When InGa2AsSb2 [P3m1, No. 156] (biaxially strained by -2.4% in the (0001) plane) is calculated with DFT-r2SCAN, the strain normal to the (0001) plane is 1.233 %.